[DFT (PBEsol)] Al3CaZn (I4mm, #107) (remark: without LO-TO splitting): highest optical phonon frequency at Γ = 358 cm-1
[r2SCAN meta-GGA] AuCa2CuO4 (P4/mmm, #123) (remark: without LO-TO splitting): highest optical phonon frequency at Γ = 821 cm-1